Simulation summary

r2SCAN+rVV10 run on EtOH adsorbed on bare zinc-blende ZnS(110), 0.82 intact molecules per nm² finished: d_min(O_ads-Zn_surf) = 2.08 Å, shortest O-H···S hydrogen bond length, from adsorbate H to acceptor S = 2.56 Å, largest Δr(C–O) upon adsorption = 0.024 Å, largest Δr(O–H) upon adsorption = 0.013 Å